Simulation summary

MoSi2 (space group I4/mmm), Pt migration by the vacancy mechanism, on Mo's site, paired with a vacancy of Mo by PBEsol on r²SCAN geometries (remark: not checked against measurements; may not be converged with the cell's size) => solute–vacancy binding enthalpy at 0 K (positive when the pair is bound) 0.27 eV
Σ9 (110)/(-7-78)[1-10] asymmetric tilt grain boundary in bcc Mo by r²SCAN (remark: this method missed its lab check) => grain boundary energy per unit area 2.262 J/m^2, ΔV/A 0.27 Å